CaBa in R-3m, Y-for-Ca substitution, 1 in 16 / LDA / density of states N(E) averaged over approximately EF ± 0.4 eV 1.574 states/eV per atom
GaRh6Hf in P4/mmm, neutral Rh antisite on the Hf site, 32-atom cell / HSE06 / density of states N(E) averaged over approximately EF ± 0.4 eV 0.570 states/eV per atom
SnAu5 in R32, Ga-for-Au substitution (next to 10 Au and 2 Sn), 20% Ga / HISS / density of states N(E) averaged over approximately EF ± 0.4 eV 0.229 states/eV per atom
TiMnTe4 in P-3m1, P substituting for Te (next to 3 Ti), 1 in 16 / r2SCAN / density of states N(E) averaged over approximately EF ± 0.4 eV 0.387 states/eV per atom / spin polarisation of the electronic states near the Fermi level 38.15 % / total magnetic moment per cell 11.79 μB / largest local magnetic moment (spin contribution) 3.666 μB
Ga3In4Ba in P4/mmm, neutral Ga antisite on the In site, 32-atom cell / r2SCAN / density of states N(E) averaged over approximately EF ± 0.4 eV 0.309 states/eV per atom
Pd6Ba2BSb in C2/m / r2SCAN (remark: doubtful: the average over energy may be far from the value at the Fermi level itself, and can even change the other way) / density of states N(E) averaged over approximately EF ± 0.4 eV 0.479 states/eV per atom
NbCoAl in Amm2, neutral Co-on-Al antisite (next to 4 Al, 2 Co and 6 Nb), 36-atom cell / r2SCAN / density of states N(E) averaged over approximately EF ± 0.4 eV 1.003 states/eV per atom
InRh2Mn in P4/mmm, neutral Rh antisite on the In site, under -1% of biaxial strain in the (001) plane, 32-atom cell / SOGGA11 / density of states N(E) averaged over approximately EF ± 0.4 eV 0.820 states/eV per atom / spin polarisation of the electronic states near the Fermi level 46.51 % / total magnetic moment per cell 32.56 μB / largest local magnetic moment (spin contribution) 3.344 μB
Sn3ZnPt4Ca2 in P-4m2, neutral native Pt interstitial, 30-atom cell / BEEF-vdW / density of states N(E) averaged over approximately EF ± 0.4 eV 0.474 states/eV per atom
Ta5Zr3C8 in C2/m, neutral Ta vacancy (site 3 of 3), 48-atom cell / r2SCAN / density of states N(E) averaged over approximately EF ± 0.4 eV 0.258 states/eV per atom
GaAl5Cu2Ir8 in Amm2 / r2SCAN+SOC / density of states N(E) averaged over approximately EF ± 0.4 eV 0.385 states/eV per atom
Mo3Se3I in R-3, neutral Mo vacancy, 28-atom cell / GFN1-xTB (tight binding) / density of states N(E) averaged over approximately EF ± 0.4 eV 0.945 states/eV per atom